Calculated properties

| Compound | System | Functional | Remark | Result |
|---|---|---|---|---|
| a-SiO2 slab with a surface OH concentration of 4.1 per nm² | reaction O-H* + O-SnMe(NMe2)2* → (O)2SnMe(NMe2)* + HNMe2 (later ligand exchange; following O-H* + SnMe(NMe2)3 → O-SnMe(NMe2)2* + HNMe2; the grafted Sn is bonded to one O of the surface), in-plane supercell area of 1.45 nm² | transition-state theory on HSE06-D3(BJ)//r2SCAN+rVV10 with a CCSD(T) cluster correction | r2SCAN+rVV10 missed its lab check on barriers; a higher saddle may lie on the way; one patch of a glass that a learned potential made; the products lie above the transition state | log10 of the rate constant of crossing the barrier in s⁻¹ (100 °C) 5.3; log10 of the rate constant of crossing the barrier in s⁻¹ (200 °C) 6.7; log10 of the rate constant of crossing the barrier in s⁻¹ (300 °C) 7.6; log10 of the rate constant of crossing the barrier in s⁻¹ (400 °C) 8.3 |
| Ge/Si(001)-2×1 with its top layer made of Ge and nothing else adsorbed | reaction SnH2* → SnH* + H* (decomposition of an adsorbed fragment; the group's H moves to a surface Ge atom that is two bonds from its site) bridging the two atoms of one dimer (Ge and Ge), in-plane supercell area of 2.36 nm² | transition-state theory on r2SCAN+rVV10 | this method missed its lab check on barriers | log10 of the rate constant of crossing the barrier in s⁻¹ (400 °C) 9.1; log10 of the rate constant of crossing the barrier in s⁻¹ (600 °C) 9.8; log10 of the rate constant of crossing the barrier in s⁻¹ (800 °C) 10.3; log10 of the rate constant of crossing the barrier in s⁻¹ (1000 °C) 10.7 |
| Ge(111) saturated with one H on every outermost Ge atom | reaction Ge-H* + AlMe3 → Ge-AlMe2* + CH4 (ligand exchange on a hydrogen-ended surface), A = 1.25 nm² per surface cell | transition-state theory on HSE06-D3(BJ)//r2SCAN+rVV10 | not checked against measurements | log10 of the rate constant of crossing the barrier in s⁻¹ (from the adsorbed state, 300 °C) 4.1; log10 of the rate constant of crossing the barrier in s⁻¹ (from the adsorbed state, 400 °C) 5.3 |